Calculated properties

Fe$_{4}$Ge [I4/m, No. 87] | phonons alone in PBEsol, with the spins held in order, at 300 K | mean free path of conduction electrons at 300 K limited by lattice vibrations alone 8.6 nm | ρ$_{ph}$(300 K) 17.56 μΩ·cm
inverse Heusler GaCoFe$_{2}$ | phonons alone in PBEsol, with the spins held in order, at 300 K | mean free path of conduction electrons at 300 K limited by lattice vibrations alone 17.8 nm | ρ$_{ph}$(300 K) 9.58 μΩ·cm
TiMn2GaC2 [P63/mmc] | phonons alone in PBEsol, with the spins held in order, at 300 K | mean free path of conduction electrons at 300 K limited by lattice vibrations alone 7.1 nm | ρ$_{ph}$(300 K) 37.23 μΩ·cm
YFeCo [Imma] | phonons alone in PBEsol, with the spins held in order, at 300 K | mean free path of conduction electrons at 300 K limited by lattice vibrations alone 8.3 nm | ρ$_{ph}$(300 K) 26.88 μΩ·cm